Computed values

According to r2SCAN+rVV10, ZrOTe [P4/nmm] has a formation energy from the elements of -2.41 eV per atom. At the r2SCAN+rVV10 level, Ta3Al3Bi4 [Cm] shows a formation energy from the elements of -0.11 eV per atom. At the r²SCAN level, Ta4Si [Fmmm] shows a formation energy from the elements of -0.26 eV per atom. At the r²SCAN level, GdCu3O3 [R-3c] shows a formation energy from the elements of -1.56 eV per atom. According to r²SCAN, Ta3BC2 [I41/amd] has a formation energy from the elements of -0.75 eV per atom. At the r²SCAN level, Ba8Sc2Cr4Hf5Ge2V2O20 [P4/mmm] shows a formation energy from the elements of -2.86 eV per atom. According to r2SCAN+rVV10, Mg2SbI [I-42d] has a formation energy from the elements of -0.62 eV per atom. According to r²SCAN, TiCuSi2 [P4/nmm] has a formation energy from the elements of -0.43 eV per atom.